First-principles data

PET-MAD-S 1.6 (machine-learned potential) run on InAlSb2 (space group Cm) finished: average volume per atom = 26 A^3/atom
HSE06@PBE run on ordered ZnS0.25Se0.5Te0.25 (space group #156), +1.6% biaxial strain in the (0001) plane finished: calculated energy gap = 1.2 eV
optB88-vdW run on BaSrTi2O6 (space group R3m), -2.4% biaxial strain in the (0001) plane finished: electron effective mass = 0.86 mₑ
optB88-vdW run on NbW3S5Se3 (space group #156) (remark: doubtful: it includes the strain energy of another functional's geometry) finished: formation energy per atom = -0.9 eV/atom
r²SCAN run on SnGaRu6 (space group #187), on the lattice of Mn6GaSn finished: average DOS within approximately ±0.2 eV of the Fermi level = 1.277 states/eV per atom
PBE run on AgLiF2 (space group #166), -3% uniaxial strain along [1-100], other dimensions held finished: static dielectric constant ε0 = 9
RPBE run on ordered Mg0.25Cd0.25Zn0.5O (space group #156), P3m1 order with 20% unlike pairs finished: calculated energy gap = 0.6 eV
PBEsol run on 4H-ZnS finished: length of lattice vector a = 3.786 angstrom, length of lattice vector c = 12.40 angstrom, ρ = 4.205 g cm⁻³, avg. NN distance rNN = 2.320 angstrom; vs experimental value: a = 3.814, c = 12.46 Å (4H); ZnS (phase not stated): density = 4.1 g/cm³